{"formula": "Sc8CoPd2", "sg": "C2/m", "xc": "r2SCAN meta-GGA", "μ0M [T]": 0.009, "P(EF) [%]": -27}
{"formula": "Fe7RhN2", "sg": "Fm-3m", "xc": "r2SCAN meta-GGA", "μ0M [T]": 2.11, "P(EF) [%]": -69}